DFT results

Within DD-PBE0 on HSE06 geometries, indium-site gallium neighboring an indium monovacancy in bixbyite diindium trioxide (charge 0, spin 1/2, on the In site with 6 O at a mean 2.19 Å and the In site with 6 O at a mean 2.19 Å, about C1 symmetry, nucleus: In with 6 O at 2.13 to 2.44 Å, 3.28 Å from the atom with the most spin) is found to have a ¹¹⁵In nuclear quadrupole coupling constant of 210 MHz and a local spin population from Voronoi analysis of -0.001 electrons. Within DD-PBE0 on HSE06 geometries, gallium-site silicon neighboring an indium monovacancy in indium gallium zinc oxide (InGaZnO4) in P2/m, no. 10 (Ga and Zn ordered in rows, charge -1, spin 1/2, on the In site with 6 O at a mean 2.19 Å, about C1 symmetry, nucleus: In with 6 O at 2.14 to 2.24 Å, 5.06 Å from the atom with the most spin) is found to have a ¹¹⁵In nuclear quadrupole coupling constant of 164 MHz and a local spin population from Voronoi analysis of 0.000 electrons.